DFT results

HSE12s gives CuGa2AsSe2 (I-4m2) a calculated smallest direct gap of 1.092 eV and a 50th-percentile optical transition energy of 5.272 eV. mBEEF gives Ag2MnSnS4 (I-4) (remark: doubtful: it includes the strain energy of another functional's geometry) a formation energy per atom of -0.5 eV per atom.